Simulation summary

Q: What does BEEF-vdW on rev-vdW-DF2 geometries give for an ordered monolayer of the carboxylic acid C12H24O2 (R-COOH → RCOO* + H*, R = undecyl, H* on a surface anion) on clean monoclinic ZrO2(-111) (grafting density 4.51 molecules/nm², 2 per simulation cell) (remark: not checked against measurements)?
A: The monolayer formation energy per molecule from the uncoated substrate and the vapor (negative values favorable) is -2.07 eV.

Task: estimate the r2SCAN+rVV10 result for the reaction O-H* + AlH3(NMe3) → O-AlH2(NMe3)* + H2 (first ligand exchange) on (101)-oriented alpha-cristobalite SiO2 with a silanol number of 4.9 OH/nm2 (all single silanols) (calculated in a cell of 1.63 square nanometers).
Answer: ε_HOMO of the starting slab relative to the vacuum level -8.31 eV, lowest unoccupied eigenvalue of the slab prior to the step (E_vac = 0) -1.59 eV, highest occupied level of the slab relative to the vacuum level after the reaction and removal of any gaseous product -6.97 eV and position of the reacted slab's lowest empty electronic state relative to E_vac after release of any product gas -0.97 eV

Q: What does r2SCAN with semicore states give for an O atom (bonded to 2 In and 1 Ga at 1.85 to 2.12 Å) in amorphous In-Ga-Zn oxide (In:Ga:Zn = 1:2:1) (defect-free, quenched sample 7) (remark: such values missed their lab check; a learned potential made the glass)?
A: The ¹⁷O QCC (C_Q) is 5.78 MHz.

Task: estimate the PBEsol on rescaled r2SCAN geometries result for a free-standing 3.09 nm thick (100) film of OsSi (Pm-3m) (21 atomic layers, both faces Si-terminated, 300 K, current along [011]) (remark: not checked against measurements; functionals differ widely on its moments).
Answer: width-normalized ballistic conductance at ΔEF = -0.2 eV 22.3 G₀/nm, width-normalized ballistic conductance at ΔEF = -0.1 eV 21.4 G₀/nm, width-normalized ballistic conductance at ΔEF = +0.1 eV 18.5 G₀/nm and width-normalized ballistic conductance at ΔEF = +0.2 eV 18.3 G₀/nm

Task: estimate the HSE result for a pair made of a substitutional Ge impurity at the Al site and a substitutional Zr impurity at the Al site (GeAl–ZrAl) in corundum (Al2O3) (charge +1, spin 1/2, about C3 symmetry, nucleus: O with 4 Al at 1.86 to 1.98 Å, 4.89 Å from the atom with the most spin, mean of 3 alike) (remark: this charge is never the stable one).
Answer: isotropic hyperfine parameter a for ¹⁷O -3.44 MHz, anisotropic part b of the ¹⁷O hyperfine interaction (A∥ = a_iso + 2b) -0.87 MHz, ¹⁷O quadrupolar coupling constant CQ 2.90 MHz, η 0.41, local spin population from Voronoi analysis 0.005 electrons and l = 1 component of the spin population in the atom's PAW sphere 0.004 electrons

Q: What does r²SCAN give for a Si dangling bond (backed by three Si, a centre of the Pb family) near the interface of SiO2 on (001)-oriented Si (0.9 Å into the Si from interface 1, total charge 0, reaction: Si• + H2 → Si-H + H) (remark: one path at one site in one model; the released atom ends up bonded, not free; the products have a lower arrangement; only H's modes are counted; the same calculation in HSE06 missed its lab check)?
A: The change in forward barrier height due to zero-point energy, for hydrogen is -0.108 eV, the ZPE correction to the forward barrier (D) is -0.076 eV, the ΔZPE‡_rev (H) is -0.173 eV, the change in reverse barrier height due to zero-point energy, D case is -0.122 eV, the ΔZPE of reaction for H is 0.065 eV and the zero-point energy contribution to ΔE of reaction, with deuterium is 0.046 eV.

Q: What does GGA-PBEsol give for the band of the C-H stretch of CH3 bonded to Al and Ru (the higher in wavenumber of 2 such; one mode per cell) at the reacting site after the step AlMe3 → AlMe2* + Me* on O/Ru(0001) at θ = 1/4 ML, hcp hollow sites, (2×2) (cell covering 1.0 square nanometres) (remark: such values missed their lab check in r2SCAN+rVV10; the product may have lower forms)?
A: The wave number (harmonic) is 2927 cm^-1.

Task: estimate the r²SCAN result for V_O + H near the interface of m-HfO2(001) on amorphous SiO2 (d_int = 2.0 Å (in a-SiO2, from interface #1)) (remark: one site in one model; includes a wider rearrangement of the stack; the same calculation in HSE06 missed its lab check).
Answer: height of the +1/-1 charge-state transition level above the valence band maximum of monoclinic HfO2 4.21 eV

Task: estimate the DD-PBE0 on HSE06 geometries result for a pair made of a substitutional Ga impurity at the Hf site and a substitutional W impurity at the Hf site (GaHf–WHf) in HfZrO4 (#7) (polar orthorhombic phase, Hf and Zr in alternate (001) planes, charge -1, spin 1, about C1 symmetry, nucleus: Zr with 7 O at 2.08 to 2.29 Å, 3.38 Å from the atom with the most spin) (remark: hardly checked against measurements for such a metal; the isotropic part lacks core polarization).
Answer: axial hyperfine parameter b of ⁹¹Zr (defined by A∥ = a + 2b) -0.53 MHz

Q: What does rev-vdW-DF2 give for CH2CCH2 adsorbed on Si-terminated NiSi2(111) precovered with 2.6 Si per nm² (1.15 nm² cell) (remark: the surface itself rearranges)?
A: The total net Bader charge summed over the adsorbate atoms is -1.22 e, the ΔΦ (after minus before adsorption) is -0.37 eV and the highest harmonic wavenumber of the adsorbate is 3107 cm^-1.

Task: estimate the r2SCAN+rVV10 result for the band of the bend of OH bonded to two Hf (the highest in wavenumber of 3 such; 2 modes per cell) at the reacting site before the step O-H* + HfCp2Cl2 → O-Hf(C5H5)2Cl* + HCl on hydroxylated monoclinic HfO2(-111) with terminal and bridging OH densities of 2.3 and 2.3 nm⁻² respectively (cell covering 1.3 square nanometres) (remark: not checked against measurements; other bonds also changed, which the equation doesn't show).
Answer: integrated IR absorption intensity per cell, polarised along the surface normal 8.0 km/mol

Task: estimate the TASK on r2SCAN geometries result for Zn2SnO4 (P4122) with 6.25% W substitution for Zn (1.5×10²¹ cm⁻³) (periodic neutral impurity centers of point group 2, first coordination shell of 6 O, pristine r2SCAN lattice vectors, non-SOC calculation) (remark: not checked against measurements).
Answer: computed mean energy of the majority-spin W d level in the gap above the valence band edge 2.72 eV, computed lower band edge of the majority-channel W d gap level with respect to the VBM 2.49 eV, computed maximum energy of the majority-spin W d-derived gap states above the VBM 2.87 eV, percent occupancy of the majority-spin W d level in the forbidden gap 100 % and share on W of the majority-spin W d level in the gap 78 %

Q: What does a mean-field microkinetic model on RPBE//rev-vdW-DF2 (worse than guessing on published processes) give for Mo growth on Mo(110) by thermal ALD with (EtCp)2MoH2 as the precursor followed by CH3OH as the co-reactant (doses: 10 Pa for 2 s then 100 Pa for 10 s, with 5 s purges) (remark: this model missed its lab check; the precursor already loosens a ligand as it lands; the model has no sink for the precursor's carbon, so any that stays limits growth; no growth of Mo, with solid C favoured; that may be false, as this functional puts deposition too far uphill; a gap in growth may be false, as a full layer can jam in the model)?
A: The net GPC (Mo, 200 °C) is 0.00 atoms/nm².

Task: estimate the GGA-PBEsol result for the band of the Ga-Cl stretch of Cl bonded to Ga (one mode per cell) at the reacting site after the step MoO2Cl2 → MoO2Cl* + Cl* on bare GaAs(110) (1.4 nm² cell) (remark: the product may have lower forms).
Answer: mean internuclear distance r of the bonds taking part in the stretch 2.186 Å

Q: What does binary-encounter-Bethe (BEB) theory on G0W0 levels//ωB97X-D3(BJ) give for gaseous SiMe2(OiPr) (name: isopropoxodimethylsilicon) (remark: not checked against measurements)?
A: The total cross section for ionization by electron impact at 50 eV is 19.4 Å², the total cross section for ionization by electron impact at 70 eV is 20.4 Å², the total cross section for ionization by electron impact at 100 eV is 19.8 Å², the total cross section for ionization by electron impact at 200 eV is 15.5 Å², the total cross section for ionization by electron impact at 500 eV is 9.03 Å² and the total cross section for ionization by electron impact at 1000 eV is 5.45 Å².

Q: What does HSE give for a pair made of a substitutional F impurity at the O site and a substitutional Hf impurity at the Y site (FO–HfY) in cubic Y2O3 (charge -2, spin 1, on the Y site with 6 O at a mean 2.28 Å, about C1 symmetry, nucleus: Y with 6 O at 2.24 to 2.39 Å, 3.79 Å from the atom with the most spin) (remark: hardly checked against measurements for such a metal; the orbital term is left out, and may be large; the isotropic part lacks core polarization)?
A: The ⁸⁹Y hyperfine A-tensor eigenvalue of smallest magnitude is -9.34 MHz, the ⁸⁹Y principal hyperfine coupling constant (intermediate in magnitude) is -9.88 MHz and the largest-magnitude principal component of A(⁸⁹Y) is -14.1 MHz.

Q: What does GGA-PBEsol give for Ti-doped Σ9 (114)[1-10] symmetric tilt grain boundary of fcc Rh (solute coverage of one atom per 1.23 nm²) (remark: only its sign in r2SCAN was checked against measurements; the fracture surfaces are metastable)?
A: The Δ(2γ_int) per solute atom in the Rice-Wang model, solute at its most stable site on either fracture surface (negative = embrittling) is -0.23 eV.

Task: estimate the harmonic transition-state theory on r2SCAN+rVV10//rev-vdW-DF2 result for the elementary step AlH2I* + * → AlHI* + H* on Ni2Al3(10-11) with Al termination (remark: the same calculation in rev-vdW-DF2 missed its lab check on barriers).
Answer: log10(kf/s⁻¹) at 200 °C 8.4, log10(kf/s⁻¹) at 300 °C 9.2, log10(kf/s⁻¹) at 400 °C 9.7, lg(k_rev/s⁻¹) at 300 °C, site-normalised, unit coverages 9.3 and log₁₀ of the surface reaction probability per collision from the gas phase at 300 °C 0.0

Q: What does LAK on r2SCAN geometries give for an O atom (bonded to 2 In and 1 Ga; 2.61 Å from the defect) at interstitial H (charge -1; as H on metal; nearest metals In at 1.8 Å, In at 2.1 Å, In at 2.8 Å, Ga at 3.1 Å and In at 3.2 Å) in amorphous In-Ga-Zn-O (In:Ga:Zn = 2:1:1) (remark: such values missed their lab check; a learned potential made the glass; usually not the lowest form at this charge)?
A: The ¹⁷O QCC (C_Q) is 4.65 MHz.

Q: What does r2SCAN-D4//ωB97X-D3(BJ) give for gaseous Ru(C2H5)Cl3 (remark: a ground state's spin is unsure)?
A: The singlet–triplet gap (ET − ES) is -6.9 kJ/mol.

Task: estimate the ωB97M-V//ωB97X-D3(BJ) result for the gas-phase proton-transfer reaction MoO2Br2 + PH3 → MoO2(PH2)Br + HBr (remark: this method missed its lab check on transition metals' reaction enthalpies).
Answer: ΔH of reaction at 298 K 81.1 kJ/mol, ΔG_rxn (100 °C, 1 bar) 79.5 kJ/mol, ΔG_rxn (200 °C, 1 bar) 78.7 kJ/mol, ΔG_rxn (300 °C, 1 bar) 77.8 kJ/mol and ΔG_rxn (400 °C, 1 bar) 76.6 kJ/mol

Task: estimate the r²SCAN result for an O atom (bonded to 1 In and 3 Zn; 2.98 Å from the defect) at an O vacancy (charge +2; the missing O was bonded to 4 In; nearest metals In at 2.3 Å, In at 2.5 Å, In at 2.7 Å, In at 2.8 Å and Zn at 3.1 Å) in amorphous indium zinc oxide with an atomic In:Zn ratio of 1:1 (remark: such values missed their lab check; a learned potential made the glass; includes a lasting rearrangement of the glass).
Answer: ¹⁷O QCC (C_Q) -2.22 MHz and quadrupole asymmetry parameter η 0.28

Task: estimate the ωB97X-D3(BJ) result for the gas-phase oxidative addition RhH(PF3)3 + CH4 → RhH2(CH3)(PF3)3.
Answer: Hirshfeld charge at the Rh center of the product 0.10 e

Task: estimate the DD-RSH-CAM result for a substitutional vanadium impurity at the Zn site in ZnTe (remark: spin-orbit coupling matters here, and is left out; less sure for a partly filled d or f shell; a charge may not be stable; this method missed its lab check).
Answer: E(0/-1) - E_VBM 2.77 eV and E_CBM - E(0/-1) 0.04 eV

Q: What does PBE0-D3(BJ)/SMD//B3LYP-D4 give for the H3PO4-promoted hydrolytic cleavage of the Si(NH2)2-NH bond (Si–N) in cyclic Si(NH2)2NH(SiH2NH)3 (a cluster model for silicon nitride) in water (3 additional explicit water molecules, 1 M etchant, associative mechanism) (remark: this method missed its lab check; the change with temperature is unreliable; probably overstates the barrier, as another protonated group would leave first; another path, with a much lower barrier, may be taken instead; ωB97M-V's Si-N barriers are far below those from measured etch rates)?
A: The common logarithm of the transition-state theory (TST) rate per bond per second in 1 molar etchant at 80 °C is 3.7 and the common logarithm of the transition-state theory (TST) rate per bond per second in 1 molar etchant at 160 °C is 5.3.

Q: What does rev-vdW-DF2//r2SCAN+rVV10 give for the etch step (*Ge)SiH2Cl + H2O(g) → *GeH + SiH2Cl(OH)(g) (H2O breaking the last Si-Ge back bond) on Ge(111) surface with each topmost Ge atom bonded to one H atom (computational cell spanning 1.25 nm² in the surface plane) (remark: r2SCAN+rVV10 missed its lab check on barriers)?
A: The E(TS) − E(adsorbed reactants) is 1.05 eV, the saddle-point energy relative to the separated-reactant asymptote is 0.88 eV, the backward activation energy Ea,b (adsorbed products as reference) is 1.53 eV and the ΔE_overall (maximum of later-state minus earlier-state energy, incl. desorption) is 1.05 eV.

Q: What does HSE06-D3(BJ)//r2SCAN+rVV10 give for the reaction Sc* + 3 F* + 2 NMe3(g) → Sc vacancy + ScF3(NMe3)2(g) at a top Sc atom (originally bonded to 5 F) on ScF3(100) (5-fold-coordinated site) (simulation cell with a 1.62 nm² cross-section parallel to the surface) (remark: not checked against measurements; includes a rearrangement of the surface; the vacancy's form may be peculiar to r2SCAN+rVV10)?
A: The overall reaction energy, normalized per atom removed is 3.04 eV.

Task: estimate the r2SCAN+rVV10 result for bare Ir(100) following bromine adsorption, 6.8 × 10¹⁴ cm⁻² Br added (simulation cell with a 1.18 nm² cross-section parallel to the surface) (remark: from a provisional projection).
Answer: ICOHP(Br-Ir), mean for added Br bonded to 2 Ir -2.26 eV and mean ICOBI per Br–Ir bond, added Br with 2 Ir neighbors 0.36

Q: What does HSE give for a substitutional Cr impurity at the Al site (CrAl) in AlN (charge 0, spin 3/2, about Cs symmetry, nucleus: Al with 4 N at 1.88 to 1.89 Å, 3.05 Å from the atom with the most spin) (remark: the isotropic part lacks core polarization)?
A: The ²⁷Al Fermi contact coupling A_iso is 5.10 MHz and the ²⁷Al anisotropic hyperfine constant b (A∥ = a + 2b) is 0.81 MHz.

Task: estimate the rev-vdW-DF2 result for the reaction HCl* + O* → OH* + Cl* on Al/Cu-terminated η2-CuAl(001) (axes b < c < a).
Answer: length of the breaking Cl-H bond in the transition state 1.31 Å, H-O bond length in the transition state (forming bond) 2.87 Å, absolute value of the transition-state imaginary frequency, frozen slab 224 cm^-1, q_Bader(ads) at the TS -1.68 e and ZPE correction to Ea,fwd 0.01 eV

Task: estimate the r²SCAN result for a pair made of a substitutional Ca impurity at the Ga site and a substitutional P impurity at the N site (CaGa–PN) in GaN (net spin moment: 1 μB for charge 0, 0 μB for charge -1) (remark: the pair isn't bound at some charges; this method missed its lab check).
Answer: E(0/-1) - E_VBM 0.65 eV and E_CBM - E(0/-1) 1.71 eV

Q: What does HSE06 (partly with r2SCAN force constants) + T-matrix and Boltzmann transport give for a substitutional P impurity at the In site (PIn) in ZnInGaO4 (#160) (ordered approximant, 1e20 defects/cc, each with charge +2, excl. free-carrier scattering, directional avg.) (remark: the same calculation in r2SCAN missed its lab check on dopants that give free carriers; the defect's scattering is probably a little low; the real, disordered material conducts heat much less well; probably a little high, from the phonon mesh)?
A: The additional thermal resistivity at 300 K is 13 m K/kW.